First-principles data

Eu3Ge4Pd4 (I-43m) was studied in PBE+U, where its total magnetic moment per atom equals 2.0 μB per atom.

Within PBEsol, KSe2Ti (R3m) (-4.5% equibiaxial strain in (0001)) is found to have a total magnetic moment per atom of 0.0 μB per atom.

Within PBEsol, a two-dimensional structure of Hf2MoS8Sn is found to have a total magnetic moment per atom of 0.1 μB per atom.

CFTSe (I-42m) was studied in LDA, where its total magnetic moment per atom equals 0.4 μB per atom.

C2MnW2 (P4/mbm) was studied in PBE, where its total magnetic moment per atom equals 0.4 μB per atom.

Within PBE, EuGe2Pd2 (P4/nmm) (+1.5% equibiaxial strain in (110)) is found to have a total magnetic moment per atom of 1.4 μB per atom.

Mn2FeCo9 (P4/mmm) was studied in PBEsol, where its total magnetic moment per atom equals 1.6 μB per atom.

cerium hexaboride (Pm-3m) (+1% uniaxial deformation along [111]) was studied in LDA, where its total magnetic moment per atom equals 0.1 μB per atom.

Na4Mn4PAs3 (Pmm2) (spins alternating (100) planes) was studied in LDA, where its total magnetic moment per atom equals 0.0 μB per atom.

lithium iron arsenide (P4/nmm) (at the lattice parameters of LiFeP) was studied in PBEsol, where its total magnetic moment per atom equals 0.1 μB per atom.

Within PBE, Fe7Mn (P2/m) (+3% equibiaxial strain in (001)) is found to have a total magnetic moment per atom of 2.1 μB per atom.

N4Ti2VZr (P2/m) was studied in PBE, where its total magnetic moment per atom equals 0.1 μB per atom.